Computed values

rev-vdW-DF2//r2SCAN+rVV10 run on SiH3(NMe2) adsorbed on fluorinated wurtzite ZnO(0001), with 5.6 bridging F per nm², non-dissociative adsorption, θ = 0.92 nm⁻² (remark: not checked against measurements; the slab has an unscreened polarization field; a bond of the surface opens) finished: adsorption energy (negative if bound) = -1.37 eV
rev-vdW-DF2//r2SCAN+rVV10 run on SiMe3Cl adsorbed on GaN(10-10), with one F on each top Ga and one H on each top N, coverage 1.01 per nm², intact (remark: not checked against measurements; at best metastable, as a reacted form is lower in r2SCAN+rVV10) finished: adsorption energy (negative if bound) = -0.55 eV
optB88-vdW//rev-vdW-DF2 run on MoHCp(CO)3 adsorbed on Mo(110) precovered with 11.4 O per nm², cell cross-section 1.75 nm^2 (remark: the same calculation in rev-vdW-DF2 missed its lab check on clean surfaces; a bond is so stretched that an adsorbate may be little more than its pieces; it may split as it lands; the layer has a lower arrangement that the search missed) finished: adsorption energy (negative if bound) = -2.78 eV
optB88-vdW//rev-vdW-DF2 run on cyclic fragment cyclo[CH₂CH₂CH₂CH₂CH₂CH₂CHCH] adsorbed at the Al/Cu-terminated (001) facet of η2-CuAl, with b < c < a (remark: the same calculation in rev-vdW-DF2 missed its lab check) finished: adsorption energy (negative if bound) = -1.53 eV, formation energy (against CH4(g) and H2(g)) = 5.29 eV
optB88-vdW//rev-vdW-DF2 run on CoCp(CO)2 adsorbed on Co/Si-terminated CoSi(100) precovered with 6.4 Cl per nm², 1.56 nm² cell (remark: the same calculation in rev-vdW-DF2 missed its lab check on clean surfaces; the surface itself rearranges; the layer rearranges into a higher form than its reference, and a lower one may exist) finished: adsorption energy (negative if bound) = -1.50 eV, change in adsorption energy from the clean surface (positive if weaker) = 0.77 eV
r2SCAN+rVV10//rev-vdW-DF2 run on HCN adsorbed on the Rh(100) surface (remark: the same calculation in rev-vdW-DF2 missed its lab check) finished: adsorption energy (negative if bound) = -2.47 eV, formation energy (against CH4(g), NH3(g) and H2(g)) = 1.12 eV
RPBE//rev-vdW-DF2 run on CH3 adsorbed on Si-terminated PtSi(011) (axes b < a < c) precovered with 6.3 Cl per nm², 1.58 nm² cell (remark: the same calculation in rev-vdW-DF2 missed its lab check on clean surfaces; the surface itself rearranges) finished: adsorption energy (negative if bound) = -1.04 eV, change in adsorption energy from the clean surface (positive if weaker) = 1.62 eV
RPBE//rev-vdW-DF2 run on SiF₄ surface species on C54-TiSi₂(131) with Si and Ti in the outermost layer (axis lengths a < b < c) (remark: the same calculation in rev-vdW-DF2 missed its lab check) finished: adsorption energy (negative if bound) = -0.04 eV, formation energy (against HF(g), SiH4(g) and H2(g)) = -4.67 eV
RPBE-D3//r2SCAN+rVV10 run on NH2 adsorbed on Ge(110), with one H on each top Ge atom, coverage 0.74 per nm², intact (remark: not checked against measurements; at best metastable, as a reacted form is lower in r2SCAN+rVV10; a bond of the surface opens) finished: adsorption energy (negative if bound) = -1.07 eV
rev-vdW-DF2//r2SCAN+rVV10 run on SiH2(NEt2)2 adsorbed on hydroxylated bixbyite In2O3(111), with 3.4 bridging OH per nm², non-dissociative adsorption, θ = 0.56 nm⁻² (remark: not checked against measurements; at best metastable, as a reacted form is lower in r2SCAN+rVV10; a bond of the surface opens) finished: adsorption energy (negative if bound) = -1.20 eV
ωB97M-V//r2SCAN+rVV10 run on Ta(NtBu)(NEt2)3 adsorbed on bare β-Ga2O3(010), coverage 0.49 per nm², intact (remark: not checked against measurements; the surface is metastable, as it has a lower form) finished: adsorption energy (negative if bound) = -4.21 eV
ωB97M-V//r2SCAN+rVV10 run on AlEt3 adsorbed on Si(100)-(2×1), with one NH2 and one H on each dimer, and every NH2 on the same side of the row, non-dissociative adsorption, θ = 0.85 nm⁻² (remark: not checked against measurements; counts from the monomer, though the vapour can be largely dimers) finished: adsorption energy (negative if bound) = -1.56 eV
rev-vdW-DF2//r2SCAN+rVV10 run on MoF₆ on unpassivated GaAs(110), non-dissociative adsorption, θ = 0.74 nm⁻² (remark: the same calculation in r2SCAN+rVV10 missed its lab check) finished: adsorption energy (negative if bound) = -0.61 eV
optB88-vdW//rev-vdW-DF2 run on Ru(dmpd)2 adsorbed on Ru(0001) precovered with 7.5 CO per nm², 1.59 nm² cell, dmpd: 2,4-dimethylpentadienyl (remark: the same calculation in rev-vdW-DF2 missed its lab check on clean surfaces) finished: adsorption energy (negative if bound) = -1.41 eV, change in adsorption energy from the clean surface (positive if weaker) = 0.01 eV
r2SCAN+rVV10 run on MoO₂Cl₂/TiO₂-terminated tetragonal SrTiO₃(001) (clean), non-dissociative adsorption, θ = 0.83 nm⁻² (remark: not checked against measurements; the real surface's reconstruction is left out; at best metastable, as a reacted form is lower in r2SCAN+rVV10) finished: adsorption energy (negative if bound) = -2.71 eV
r2SCAN+rVV10//rev-vdW-DF2 run on CH4 adsorbed on Ni-terminated δ-Ni2Si(100) (axes b < a < c) precovered with 7.6 CH3 per nm², 1.05 nm² cell (remark: the same calculation in rev-vdW-DF2 missed its lab check on clean surfaces; the search may have missed a lower arrangement of the layer) finished: adsorption energy (negative if bound) = -0.14 eV, change in adsorption energy from the clean surface (positive if weaker) = 0.23 eV